First-principles data

1. In4Sb3As [#215]: MACE-MPA-0 (machine-learned potential) bulk modulus 43 GPa
2. ZnSiCS [#160]: PET-OMat-S (machine-learned potential) lowest optical phonon at the zone centre (negative if imaginary) 137.1 cm⁻¹
3. SnGe3 [#160], In substituting for Sn, x_In = 14.3%: r²SCAN lattice constant a 4.164 Å, lattice constant c 20.62 Å, mean distance from the doped site to its 4 nearest neighbours 2.593 Å, change in volume per atom -0.149 %
4. GeTe (germanium telluride), (11-20) film, roughly 8 Å in thickness, outermost Ge sites occupied by Sn: HSE06 (remark: doubtful: the step to a band edge, which was taken from another method's bands, may not hold here) calculated band gap 0.6 eV